First-principles data

With PBEsol, we obtain for In3 Rh4 V4 Zn1 [I4mm] (remark: doubtful) a density of electronic states g(E) within roughly 0.4 eV on either side of the Fermi level of 0.786 states/eV per atom. Calculations on L12 CrPd3 [Pm-3m] (-0.5% uniaxial strain along [001]) with PBEsol yield a density of electronic states g(E) within roughly 0.4 eV on either side of the Fermi level of 1.153 states/eV per atom, a highest Γ-point phonon frequency of the simulation cell of 260.3 1/cm, a largest atomic spin magnetic moment of 3.017 μB, an energy difference ΔE with respect to the unstrained lattice of 0.136 meV/atom and an applied uniaxial stress (σ > 0 for tension) of -0.638 GPa. Calculations on YScAl2Ge2 [Pm] with N12 yield a density of electronic states g(E) within roughly 0.4 eV on either side of the Fermi level of 0.323 states/eV per atom and an enthalpy of mixing ΔH_mix from the Cmcm end members ScAlGe and YAlGe of 17.05 meV/atom. Calculations on ordered SnS1.5Te0.5 [Pmn21] with LDA yield a density of electronic states g(E) within roughly 0.4 eV on either side of the Fermi level of 0.228 states/eV per atom.